Computed values

When Br6RuTi (space group #162) ((0001) in-plane biaxial strain of +0.5%) is calculated with HSE, the theoretical E_g is 1.43 eV.